Computed values

formula & space group & functional & ε$_{1}$ at 633 nm & imaginary permittivity ε″ at 633 nm \\
\hline
tetragonal AlGe$_{7}$Zr$_{4}$ & I-4m2 & r2SCAN & 8.0 & 27 \\
orthorhombic LaMgPtZn$_{2}$ & Imm2 & r2SCAN & -8.0 & 13 \\
Pt2S3 & R-3m & r2SCAN+rVV10 & 8.0 & 20 \\
orthorhombic Ge$_{4}$LuZr & Amm2 & r2SCAN & -1.1 & 22 \\
orthorhombic CaCuSn$_{4}$ & Cmcm & r2SCAN & -14 & 28 \\
monoclinic AgCu$_{2}$Ga$_{2}$Zn$_{2}$ & C2/m & r2SCAN & -18 & 17 \\
monoclinic Al$_{2}$GePd$_{8}$ & C2/m & r2SCAN & -5.3 & 17 \\
trigonal Ca$_{2}$CuGa$_{6}$ & P-3m1 & r2SCAN & -15 & 19 \\
orthorhombic Nb$_{2}$RhTi$_{5}$ & Fmm2 & r2SCAN & -1.6 & 25 \\
tetragonal Bi$_{2}$CLa$_{2}$Sc$_{2}$ & I4/mmm & r2SCAN+rVV10 & 8.0 & 8.8 \\
orthorhombic CoO$_{2}$ & Pbcn & r2SCAN+U & 5.0 & 4.6 \\
monoclinic AsSe$_{3}$Te & P2$_{1}$/m & r2SCAN+rVV10 & 13 & 24 \\
orthorhombic MoNi$_{2}$Rh & Pnma & r2SCAN & 8.5 & 50 \\
rhombohedral La$_{8}$Sb$_{3}$SeTe$_{4}$ & R-3m & r2SCAN+rVV10 & 6.4 & 4.2 \\
tetragonal CN$_{4}$Ti$_{8}$ & P-4m2 & r2SCAN & -2.3 & 19 \\
orthorhombic AsGe$_{3}$Nb$_{12}$ & Pmmm & r2SCAN & 2.2 & 27 \\